Computed values

crystal & space group & case & theory & remark & result \\
\hline
tungsten tetrachloride oxide (WOCl$_{4}$) & No. 79 & holes & HSE06 with spin–orbit coupling & The holes are so heavy that they may hop rather than move in bands, which the calculation assumes & Seebeck coefficient at 900 K and a carrier concentration of 1e+18 cm⁻³ 897 μV K⁻¹; Seebeck coefficient at 900 K and a carrier concentration of 1e+19 cm⁻³ 699 μV K⁻¹; Seebeck coefficient at 900 K and a carrier concentration of 1e+20 cm⁻³ 501 μV K⁻¹; Seebeck coefficient at 900 K and a carrier concentration of 1e+21 cm⁻³ 304 μV K⁻¹ \\
O1 Zr3 & No. 167 & - & r2SCAN & - & Drude plasma frequency 2.1 eV; Fermi velocity v$_{F}$ (rms) 0.31 ×10⁶ m/s; logarithmic moment ω$_{ln}$ of the Eliashberg function 18 meV; λ-weighted rms phonon frequency √⟨ω²⟩ 23 meV; EPC constant λ × second moment of the phonon energy ⟨ω²⟩ 120 meV²; phonon energy at which the cumulative electron-phonon coupling λ(ω) reaches half its total 19 meV \\